diamond cubic Si (space group Fd-3m), I on Si's site, charge +2, 1 unpaired electron by DFT (PBEsol) (remark: from a small supercell, whose images affect the defect strongly) => on-site force constant of I (softest direction) 3.5 eV/Å², on-site force constant of I (intermediate direction) 3.5 eV/Å², on-site force constant of I (stiffest direction) 4.2 eV/Å²